ordered In0.5Ga0.5Se (C2/c, no. 15); MACE-MPA-0 (machine-learned potential); volume: 28.3 Å³ per atom